Simulation summary

Task: estimate the r2SCAN ΔSCF on r2SCAN+rVV10 geometries result for an N atom (in H3N2Ru; bonded to 2 H, N and Ru) of the adsorbed product of the step O-Ru(C5H5)* + N2H4 → O-Ru(NHNH2)* + CpH (earlier: RuCp2 binds at O-H and loses Cp as CpH) on α-cristobalite SiO2 (101) with silanol number αOH = 4.9 nm⁻² (single silanols) (coverage = 0.61/nm2) (remark: its lab check passed, but had no case like this; the product may have lower forms).
Answer: core-level N 1s binding energy (from the vacuum level of the adsorbate-free surface, calibrated to one measured line) 407.39 eV

Q: What does harmonic transition-state theory on r2SCAN+rVV10//rev-vdW-DF2 give for the reaction Al(CH3CH(CH2)CH3)3* + Ti(N(CH3)2)2Cl2* → Al(CH3CH(CH2)CH3)3Cl* + Ti(N(CH3)2)2Cl* on Al-terminated γ-TiAl(110) (remark: the same calculation in rev-vdW-DF2 missed its lab check on barriers; the slab's lower magnetic state isn't used)?
A: The log10 of the forward rate constant in s⁻¹ (200 °C, per site at unit coverages) is 6.3, the log10 of the forward rate constant in s⁻¹ (300 °C, per site at unit coverages) is 7.7, the log10 of the forward rate constant in s⁻¹ (400 °C, per site at unit coverages) is 8.7 and the log10 of the backward rate constant in s⁻¹ (300 °C, per site at unit coverages) is 6.8.

Task: estimate the HSE06 on r2SCAN+rVV10 geometries result for an unsupported (001) nanosheet comprising 5 cationic layers of orthorhombic Pca21-Hf0.5Zr0.5O2 (bulk Ps along c, interleaved Hf and Zr atomic layers, nothing adsorbed, faces named from the direction of Ps as cut) (remark: not checked against measurements; the film left that phase as it relaxed, and what it became depends on the search).
Answer: excess energy per surface area (mean of both faces, relative to the crystal) 1.427 J/m², energy relative to the bulk monoclinic (P21/c) phase 538.1 meV per cation and vacuum level at the polarization's positive face minus that at its negative face 0.04 eV

Task: estimate the HSE06 on r2SCAN geometries result for an O atom (bonded to 2 Ga and 1 Zn at 1.84 to 1.99 Å) in InGaZnO4 (amorphous, low density, 5.24 g/cm³) (pristine structure from quench run 2) (remark: such values missed their lab check; a learned potential made the glass).
Answer: quadrupole coupling C_Q of ¹⁷O 5.75 MHz

Task: estimate the HSE06 result for incorporated water (one molecule, as H2O or two hydroxyls) in amorphous In-Ga-Zn-O with [In]:[Ga]:[Zn] = 3:1:1 (at a site beside a void where it rests at charge 0 as two hydroxyls, with O bonded to In at 2.20 Å, In at 2.21 Å, In at 2.42 Å, and O bonded to Ga at 1.88 Å, In at 2.16 Å) (remark: a learned potential made the glass; not checked against measurements, and a related check on crystals missed; one site in one model).
Answer: energy as two hydroxyls less that as the whole molecule -0.94 eV

Task: estimate the detailed balance with unit sticking on optB88-vdW//rev-vdW-DF2 result for MoOBr2(ads) on Si-terminated MoSi2(112), tetragonal phase (remark: the same calculation in rev-vdW-DF2 missed its lab check on binding energies; some starts fell apart, so it may be short-lived).
Answer: log10 of the desorption rate constant in s⁻¹ (200 °C) -24.6, log10 of the desorption rate constant in s⁻¹ (300 °C) -17.0 and log10 of the desorption rate constant in s⁻¹ (400 °C) -11.7

Q: What does r2SCAN+rVV10 give for N on S's site beside N on S's site in the same plane in free-standing monolayer 2H-MoS2?
A: The most stable charge with Fermi level in mid gap is 0.00 e.

Q: What does CCSD(T)//ωB97X-D3(BJ) give for the gas-phase dissociation AlMe(NH2)2 → AlMe(NH2) + NH2 (remark: not checked against measurements)?
A: The bond dissociation energy at 0 K is 4.63 eV.

Task: estimate the rev-vdW-DF2//r2SCAN+rVV10 result for adsorbed GeCl4 on the hydroxylated (-111) surface of monoclinic HfO2, with 2.3 terminal and 2.3 bridging OH groups per nm² (intact molecule, surface coverage 0.76 nm^-2) (remark: not checked against measurements; at best metastable, as a reacted form is lower in r2SCAN+rVV10).
Answer: adsorption energy (negative if bound) -1.11 eV

Task: estimate the scalar-relativistic MP2 result for an isolated neutral Fe–Rh atom pair (lowest-energy state found, separate α and β spatial orbitals) (remark: unlike r2SCAN's).
Answer: net number of unpaired spins (0.9 Å apart) 1, net number of unpaired spins (1.4 Å apart) 1 and net number of unpaired spins (1.6 Å apart) 1

Task: estimate the harmonic transition-state theory on r2SCAN+rVV10//rev-vdW-DF2 result for the reaction Mo((CH3)3CN)2(N(CH3)2)* → Mo((CH3)3CN)2* + N(CH3)2* on Mo(111) (remark: the same calculation in rev-vdW-DF2 missed its lab check on barriers).
Answer: log10 of the forward rate constant in s⁻¹ (200 °C) 12.6, log10 of the forward rate constant in s⁻¹ (300 °C) 12.7, log10 of the forward rate constant in s⁻¹ (400 °C) 12.8 and log10 of the backward rate constant in s⁻¹ (300 °C, per site at unit coverages) 2.3

Q: What does r2SCAN+rVV10 give for one Ti atom on free-standing monolayer 1H-MoSe2 with a vacancy of one Mo and all its six Se neighbours (where it lands, in a periodic sheet of 74 atoms)?
A: The highest filled level relative to the vacuum (on the atom's side) is -5.44 eV and the lowest empty level relative to the vacuum (on the atom's side) is -5.23 eV.

Task: estimate the r2SCAN on r2SCAN+rVV10 geometries result for 2H-MoTe2 (P63/mmc) with Nb on 12.5% of the Mo sites (1.6×10²¹ cm⁻³) (bulk layered crystal, periodic array of neutral dopants, at the undoped r2SCAN+rVV10 lattice, no spin-orbit coupling) (remark: the same calculation in HSE06 missed its lab check).
Answer: optical effective mass (undoped host with as many holes in rigid bands) 1.42 m_e and unscreened plasma energy (undoped host with as many holes in rigid bands) 1.25 eV

Task: estimate the RPBE-D3//r2SCAN+rVV10 result for AlMe3 adsorbed on fluorinated bixbyite In2O3(111), with 10.1 F per nm² (intact molecule, surface coverage 0.56 nm^-2) (remark: not checked against measurements; partly dissociated, with a bond stretched by over 18%; one of several forms of this termination; counts from the monomer, though the vapour can be largely dimers; at best metastable, as a reacted form is lower in r2SCAN+rVV10).
Answer: adsorption energy (negative if bound) -1.78 eV

Q: What does LAK on r2SCAN geometries give for an O atom (bonded to 1 In, 1 Ga and 1 Zn; 3.66 Å from the defect) at interstitial H (charge +1; as a hydroxyl; nearest metals Ga at 2.4 Å, Zn at 2.5 Å, Ga at 3.2 Å, In at 3.3 Å and In at 3.6 Å) in amorphous In-Ga-Zn oxide (In:Ga:Zn = 1:1:2) (remark: such values missed their lab check; a learned potential made the glass)?
A: The quadrupole coupling C_Q of ¹⁷O is 3.86 MHz.

Q: What does PBEsol on r2SCAN+rVV10 geometries give for anatase-phase TiO2 with 2 Al substituted for Ti and 2 H inserted interstitially in a cell of 8 formula units (energetically preferred among sampled configurations, mechanically free, P21 structure, axes a ≤ b of the anatase parent cell) (remark: not checked against measurements)?
A: The mean Born effective charge of Ti along a is 6.51 e, the mean Born effective charge of Ti along b is 6.51 e, the mean Born effective charge of Ti along c is 4.65 e, the mean Born effective charge of Al along a is 2.78 e, the mean Born effective charge of Al along b is 2.78 e and the mean Born effective charge of Al along c is 3.97 e.

Task: estimate the scalar-relativistic PBE0 result for an isolated neutral C–Al atom pair (lowest state found, head-on (180° c.m. scattering), c.m. energies) (remark: not checked against measurements).
Answer: distance of closest approach (at 1000 eV) 0.2804 Å and distance of closest approach (at 3000 eV) 0.1537 Å

Q: What does ωB97M-V/C-PCM//B3LYP-D4 give for NH3-mediated Sn–O bond scission in aqueous Sn(CH3)(OH)2-OSn(OH)2CH3 (a molecular model of a tin-oxo photoresist) (3 added explicit waters, c(etchant) = 1 mol/L, via initial addition of the new group to the metal) (remark: this method missed its lab check; includes the metal's uptake of water; the metal may hold too few waters; forms with a further bridge, which can be much lower, were left out)?
A: The Gibbs energy of the product complex relative to the separated reactants (25 °C) is -15.0 kJ/mol.

Task: estimate the r2SCAN+rVV10 result for O-substituted wurtzite Ga0.75Sc0.25N (anion-site fraction 6.25%) with compensating cation vacancies (cation-site fraction 2.08%) (zero external stress, random alloy modelled by one Ga35Sc12N45O3 SQS, no domain walls) (remark: this method missed its lab check).
Answer: piezoelectric constant d33 9.9 pm/V, piezoelectric constant d31 -4.1 pm/V, piezoelectric constant d15 -3.8 pm/V and piezoelectric constant d33,f of a clamped film (along c) 6.10 pm/V

Task: estimate the rev-vdW-DF2 result for NH3/C49-TiSi2(021) (Si-terminated, a < c < b) (remark: this method missed its lab check on binding energies).
Answer: harmonic free energy of adsorption at 10 Pa (200 °C) 0.44 eV, harmonic free energy of adsorption at 10 Pa (300 °C) 0.67 eV and harmonic free energy of adsorption at 10 Pa (400 °C) 0.90 eV

Q: What does PBE0-D3(BJ)//ωB97X-D3(BJ) give for the gas-phase dissociative ionization e⁻ + Si(NH2)(NMe2) → Si(NMe2) + NH2⁺ + 2 e⁻ (remark: not checked against measurements)?
A: The thermochemical threshold energy at 0 K is 15.16 eV.

Q: What does harmonic transition-state theory on r2SCAN+rVV10//rev-vdW-DF2 give for the reaction cyclo[CCH(O)CH2CH2CCHCH2CH]* → CCHCH2CHCCH2CH2CHO* on Ru(0001) (remark: the same calculation in rev-vdW-DF2 missed its lab check on barriers)?
A: The log10 of the forward rate constant in s⁻¹ (200 °C) is 9.2, the log10 of the forward rate constant in s⁻¹ (300 °C) is 10.0, the log10 of the forward rate constant in s⁻¹ (400 °C) is 10.5 and the log10 of the backward rate constant in s⁻¹ (300 °C) is 1.5.

Task: estimate the RPBE//r2SCAN+rVV10 result for the removal of one surface atom as SiH4(g) on Si(111), with one H on each top Si atom, after adsorbing 3.5 H per nm² (1.15 nm² cell) (remark: not checked against measurements; a rebuilt layer, which a real surface needn't reach; an upper bound).
Answer: removal energy (at the easiest site found, with any ligands taken from the surface) 0.63 eV

Q: What does r²SCAN give for an In atom (bonded to 5 O; to 6 O without the defect; 3.02 Å from the defect) at an O vacancy (charge 0; the missing O was bonded to 2 In, 1 Ga and 1 Zn; nearest metals Ga at 1.7 Å, Zn at 1.7 Å, In at 2.5 Å, In at 3.0 Å and Ga at 3.5 Å) in a-In–Ga–Zn–O with cation ratio In:Ga:Zn = 5:1:3 (remark: such values missed their lab check, which had only other elements; a learned potential made the glass)?
A: The quadrupole coupling C_Q of ¹¹⁵In is 390 MHz and the field-gradient asymmetry η is 0.47.